Calculated properties

cubic ReO3 [Pm-3m], r2SCAN structure; r²SCAN + spin-orbit coupling + Boltzmann transport with a constant mean free path (remark: the same calculation in r2SCAN missed its lab check); apparent carrier conc. n_Hall at 295 K (from magnitude of avg. R_H): 2.53 ×10²² cm⁻³; 295 K Hall mobility per nm of MFP: 1.84 cm²/(V s)